Simulation summary

B2GP-PLYP-D3(BJ)//ωB97X-D3(BJ) run on dissociative attachment of a free electron to an isolated GaCl molecule to form Ga⁻ and Cl (remark: not checked against measurements; an atom's spin-orbit lowering may be too small) finished: thermochemical onset at 0 K = 4.57 eV